DFT results

In6WSSe4, free-standing 2D crystal | PBE+D3(BJ) (remark: doubtful: a label or description may not fit the structure that was computed) | formation energy from the elements: 0.0 eV per atom
WC in R3m | rev-vdW-DF2 | formation energy from the elements: 0.0 eV per atom [measured: WC (P-6m2): formation enthalpy = -37.7 kJ/mol (298 K)]
NbPCl in P-6m2 | DFT-r2SCAN (remark: doubtful: it includes the strain energy of another functional's geometry) | formation energy from the elements: -0.5 eV per atom
AgAl3 in C2/m, started as C2/m | WC | formation energy from the elements: 0.0 eV per atom
AlAg in Pm-3m | DFT-PBEsol | formation energy from the elements: 0.0 eV per atom
WSeTe in R3m | PBE+D3(BJ) | formation energy from the elements: -0.3 eV per atom
HfNbCN in P3m1 | DFT-PBEsol (remark: doubtful: it includes the strain energy of another functional's geometry) | formation energy from the elements: -1.3 eV per atom
Rb3MnNiO4 in Cmcm | PBE+U | formation energy from the elements: -1.5 eV per atom
WVMo2S8 in P-6m2 | rev-vdW-DF2 | formation energy from the elements: -1.0 eV per atom
In5N2Sb3 in R3m | DFT-PBEsol | formation energy from the elements: 0.3 eV per atom
CuIr in P-6m2 | PET-OMAD-S (machine-learned potential) | formation energy from the elements: 0.1 eV per atom
Ca2ScNbO6 in P4/mmm | r2SCAN+rVV10 (remark: doubtful: it includes the strain energy of another functional's geometry) | formation energy from the elements: -3.3 eV per atom
NaTl-type LiZn in Fd-3m | DFT (LDA) | formation energy from the elements: -0.2 eV per atom
LaY2LuO6 in Pm | DFT-PBEsol | formation energy from the elements: -3.5 eV per atom
CuPt-ordered Ga2PAs in R3m | PET-OMAD-S (machine-learned potential) | formation energy from the elements: -0.3 eV per atom
CsLaSeTe in Pmm2 | LAK (remark: doubtful: it includes the strain energy of another functional's geometry) | formation energy from the elements: -1.6 eV per atom